Computed values

MACE-MPA-0+D3(BJ) (machine-learned potential) predicts that a (11-20)-oriented surface of InGa2Al2Sb5 (R3m) (6.7 Å thin film) has a surface energy of 0.64 J/m2.

GGA-PBEsol predicts that the (001) surface of wilkmanite (Ni3Se4) (C2/m) (5.3 Å film) has a work function of 5.17 eV.